Calculated properties

## La<sub>2</sub>MoO<sub>6</sub> [I4<sub>1</sub>/acd]
a photodiode's simulation (drift-diffusion, with HSE06's gap and AMSET on r2SCAN's bands) results
PD bandwidth: 0.24 GHz
η × f<sub>3dB</sub>: 0.24 GHz
J<sub>sat</sub>: 23.8 A/cm²
quantum efficiency under 248 nm illumination: 100 %

## Ba<sub>4</sub>Hf<sub>3</sub>O<sub>10</sub> [I4/mmm]
a photodiode's simulation (drift-diffusion, with HSE06's gap and AMSET on r2SCAN's bands) results
remark: for evenly absorbed light, since the calculation absorbs none
PD bandwidth: 0.58 GHz
J<sub>sat</sub>: 389.4 A/cm²

## Bi<sub>3</sub>InSe<sub>6</sub> [P2<sub>1</sub>/m]
a photodiode's simulation (drift-diffusion, with HSE06's gap and carriers and r2SCAN+rVV10's spectrum) results
PD bandwidth: 2.47 GHz
η × f<sub>3dB</sub>: 1.81 GHz
J<sub>sat</sub>: 906.1 A/cm²
quantum efficiency under 980 nm illumination: 73 %

## NbSeSCl<sub>2</sub> [C2/m], wavelength: 355, thickness: 2000, diameter: 80, bias: 5, gap: HSE06, bands: semilocal
a photodiode's simulation (drift-diffusion, with HSE06's gap and AMSET on r2SCAN's bands) results
PD bandwidth: 1.89 GHz
quantum efficiency under 355 nm illumination: 100 %
η × f<sub>3dB</sub>: 1.89 GHz
J<sub>sat</sub>: 81.4 A/cm²

## Y<sub>3</sub>Si<sub>6</sub>N<sub>11</sub> [P4bm]
a photodiode's simulation (drift-diffusion, with HSE06's gap and AMSET on r2SCAN's bands) results
PD bandwidth: 0.73 GHz
η × f<sub>3dB</sub>: 0.73 GHz
J<sub>sat</sub>: 65.4 A/cm²
quantum efficiency under 193 nm illumination: 100 %

## ZnIn<sub>2</sub>GeN<sub>4</sub> [I-42m]
a photodiode's simulation (drift-diffusion, with HSE06's gap and carriers and r2SCAN's spectrum) results
remark: for evenly absorbed light, since the calculation absorbs none
PD bandwidth: 7.97 GHz
J<sub>sat</sub>: 1271.0 A/cm²

## CdSbS<sub>2</sub>Cl [Pnma]
a photodiode's simulation (drift-diffusion, with HSE06's gap and AMSET on r2SCAN's bands) results
PD bandwidth: 1.64 GHz
η × f<sub>3dB</sub>: 1.64 GHz
J<sub>sat</sub>: 287.4 A/cm²
quantum efficiency under 355 nm illumination: 100 %

## CuGa<sub>2</sub>AsS<sub>2</sub> [I-4m2]
a photodiode's simulation (drift-diffusion, with HSE06's gap and AMSET on r2SCAN's bands) results
PD bandwidth: 17.88 GHz
η × f<sub>3dB</sub>: 17.88 GHz
J<sub>sat</sub>: 877.4 A/cm²
quantum efficiency under 355 nm illumination: 100 %

## Al<sub>2</sub>SnCl<sub>8</sub> [C2/c]
a photodiode's simulation (drift-diffusion, with HSE06's gap and AMSET on r2SCAN's bands) results
PD bandwidth: 0.0772 GHz
η × f<sub>3dB</sub>: 0.08 GHz
J<sub>sat</sub>: 8.5 A/cm²
quantum efficiency under 193 nm illumination: 100 %

## TlBiP<sub>2</sub>Se<sub>6</sub> [P2<sub>1</sub>/c]
a photodiode's simulation (drift-diffusion, with HSE06's gap and AMSET on r2SCAN's bands) results
PD bandwidth: 0.08 GHz
η × f<sub>3dB</sub>: 0.08 GHz
J<sub>sat</sub>: 8.2 A/cm²
quantum efficiency under 355 nm illumination: 100 %

## Cd<sub>2</sub>Sn<sub>3</sub>O<sub>8</sub> [C2/m]
a photodiode's simulation (drift-diffusion, with HSE06's gap and AMSET on r2SCAN's bands) results
PD bandwidth: 1.43 GHz
η × f<sub>3dB</sub>: 1.25 GHz
J<sub>sat</sub>: 291.6 A/cm²
quantum efficiency under 355 nm illumination: 88 %

## Ca<sub>5</sub>VN<sub>5</sub> [Pbcm]
a photodiode's simulation (drift-diffusion, with HSE06's gap and AMSET on r2SCAN's bands) results
PD bandwidth: 2.03 GHz
η × f<sub>3dB</sub>: 2.03 GHz
J<sub>sat</sub>: 186.1 A/cm²
quantum efficiency under 355 nm illumination: 100 %

## beta-SnB<sub>4</sub>O<sub>7</sub>
a photodiode's simulation (drift-diffusion, with HSE06's gap and AMSET on r2SCAN's bands) results
remark: for evenly absorbed light, since the calculation absorbs none
PD bandwidth: 3.04 GHz
J<sub>sat</sub>: 3090.9 A/cm²

## RbNaSnTe<sub>5</sub> [I4/mcm]
a photodiode's simulation (drift-diffusion, with HSE06's gap and carriers and r2SCAN+rVV10's spectrum) results
PD bandwidth: 16.49 GHz
η × f<sub>3dB</sub>: 16.49 GHz
J<sub>sat</sub>: 18170.0 A/cm²
quantum efficiency under 940 nm illumination: 100 %

## CaCu<sub>2</sub>O<sub>4</sub> [I4<sub>1</sub>/a]
a photodiode's simulation (drift-diffusion, with HSE06's gap and AMSET on r2SCAN+U's bands) results
remark: for evenly absorbed light, since the calculation absorbs none
PD bandwidth: 0.30 GHz
J<sub>sat</sub>: 62.1 A/cm²

## SrSn<sub>3</sub>Te<sub>4</sub> [Pm]
a photodiode's simulation (drift-diffusion, with HSE06's gap and carriers and r2SCAN+rVV10's spectrum) results
PD bandwidth: 5.40 GHz
η × f<sub>3dB</sub>: 5.40 GHz
J<sub>sat</sub>: 1075.8 A/cm²
quantum efficiency under 980 nm illumination: 100 %

## orthorhombic LaInO<sub>3</sub>
a photodiode's simulation (drift-diffusion, with HSE06's gap and AMSET on r2SCAN's bands) results
PD bandwidth: 3.10 GHz
η × f<sub>3dB</sub>: 0.27 GHz
J<sub>sat</sub>: 1742.9 A/cm²
quantum efficiency under 266 nm illumination: 9 %

## Ge<sub>2</sub>WO<sub>5</sub> [P2<sub>1</sub>/c], wavelength: 248, thickness: 2000, diameter: 50, bias: 3, gap: HSE06, bands: semilocal
a photodiode's simulation (drift-diffusion, with HSE06's gap and AMSET on r2SCAN's bands) results
PD bandwidth: 0.15 GHz
quantum efficiency under 248 nm illumination: 100 %
η × f<sub>3dB</sub>: 0.15 GHz
J<sub>sat</sub>: 9.9 A/cm²

## SbPS<sub>4</sub> [P-1]
a photodiode's simulation (drift-diffusion, with HSE06's gap and AMSET on r2SCAN's bands) results
PD bandwidth: 0.35 GHz
η × f<sub>3dB</sub>: 0.35 GHz
J<sub>sat</sub>: 29.5 A/cm²
quantum efficiency under 355 nm illumination: 100 %

## Ba<sub>2</sub>MgO<sub>3</sub> [C2/c]
a photodiode's simulation (drift-diffusion, with HSE06's gap and AMSET on r2SCAN's bands) results
remark: for evenly absorbed light, since the calculation absorbs none
PD bandwidth: 0.26 GHz
J<sub>sat</sub>: 141.1 A/cm²

## Cu<sub>2</sub>S [P4<sub>3</sub>2<sub>1</sub>2], wavelength: 530, thickness: 500, diameter: 5, bias: 0, gap: HSE06, bands: semilocal, hole mobility: 2.7
a photodiode's simulation (drift-diffusion from r2SCAN and HSE06, with an input set by hand) results
remark: with an input set by hand
PD bandwidth: 31.07 GHz
quantum efficiency under 530 nm illumination: 98 %
η × f<sub>3dB</sub>: 30.42 GHz
J<sub>sat</sub>: 621.7 A/cm²

## ScTeBr [Pmmn], wavelength: 193, thickness: 2000, diameter: 50, bias: 3, gap: HSE06, bands: hse06
a photodiode's simulation (drift-diffusion, with HSE06's gap and carriers and r2SCAN's spectrum) results
PD bandwidth: 2.04 GHz
quantum efficiency under 193 nm illumination: 100 %
η × f<sub>3dB</sub>: 2.04 GHz
J<sub>sat</sub>: 114.4 A/cm²

## BaCu<sub>2</sub>O<sub>2</sub> [I4<sub>1</sub>/amd]
a photodiode's simulation (drift-diffusion, with HSE06's gap and AMSET on r2SCAN's bands) results
PD bandwidth: 2.22 GHz
η × f<sub>3dB</sub>: 2.22 GHz
J<sub>sat</sub>: 193.8 A/cm²
quantum efficiency under 248 nm illumination: 100 %

## NaBaTeF [P4/nmm]
a photodiode's simulation (drift-diffusion, with HSE06's gap and AMSET on r2SCAN's bands) results
PD bandwidth: 0.46 GHz
η × f<sub>3dB</sub>: 0.44 GHz
J<sub>sat</sub>: 63.1 A/cm²
quantum efficiency under 355 nm illumination: 94 %

## ZrSeS [P3m1]
a photodiode's simulation (drift-diffusion, with HSE06's gap and AMSET on r2SCAN's bands) results
remark: for evenly absorbed light, since the calculation absorbs none
PD bandwidth: 1.69 GHz
J<sub>sat</sub>: 777.6 A/cm²

## Hg3ZrS2Cl6 [P21/c], wavelength: 266, thickness: 1000, diameter: 30, bias: 2, gap: HSE06, bands: hse06
a photodiode's simulation (drift-diffusion, with HSE06's gap and carriers and r2SCAN+rVV10's spectrum) results
PD bandwidth: 0.77 GHz
quantum efficiency under 266 nm illumination: 100 %
η × f<sub>3dB</sub>: 0.77 GHz
J<sub>sat</sub>: 107.4 A/cm²

## SiS<sub>2</sub> [P2<sub>1</sub>/c]
a photodiode's simulation (drift-diffusion, with HSE06's gap and AMSET on r2SCAN's bands) results
PD bandwidth: 6.62 GHz
η × f<sub>3dB</sub>: 6.62 GHz
J<sub>sat</sub>: 397.5 A/cm²
quantum efficiency under 213 nm illumination: 100 %

## MgHgTe<sub>2</sub> [I-42d], wavelength: 355, thickness: 2000, diameter: 80, bias: 5, gap: HSE06, bands: hse06
a photodiode's simulation (drift-diffusion, with HSE06's gap and carriers and r2SCAN's spectrum) results
PD bandwidth: 7.11 GHz
quantum efficiency under 355 nm illumination: 100 %
η × f<sub>3dB</sub>: 7.11 GHz
J<sub>sat</sub>: 519.0 A/cm²

## CaB<sub>2</sub>C<sub>6</sub> [Fmm2]
a photodiode's simulation (drift-diffusion, with HSE06's gap and carriers and r2SCAN+rVV10's spectrum) results
PD bandwidth: 41.26 GHz
η × f<sub>3dB</sub>: 41.258 GHz
J<sub>sat</sub>: 6770.1 A/cm²
quantum efficiency under 850 nm illumination: 100 %

## AgZn<sub>2</sub>BO<sub>4</sub> [I-42m]
a photodiode's simulation (drift-diffusion, with HSE06's gap and AMSET on r2SCAN's bands) results
PD bandwidth: 6.02 GHz
η × f<sub>3dB</sub>: 6.02 GHz
J<sub>sat</sub>: 337.1 A/cm²
quantum efficiency under 355 nm illumination: 100 %

## Ba<sub>3</sub>Al<sub>2</sub>P<sub>4</sub> [Pnma]
a photodiode's simulation (drift-diffusion, with HSE06's gap and AMSET on r2SCAN's bands) results
PD bandwidth: 0.56 GHz
η × f<sub>3dB</sub>: 0.56 GHz
J<sub>sat</sub>: 45.9 A/cm²
quantum efficiency under 355 nm illumination: 100 %

## PbBiO<sub>2</sub>Br [I4mm]
a photodiode's simulation (drift-diffusion, with HSE06's gap and AMSET on r2SCAN's bands) results
PD bandwidth: 3.10 GHz
η × f<sub>3dB</sub>: 1.70 GHz
J<sub>sat</sub>: 2750.1 A/cm²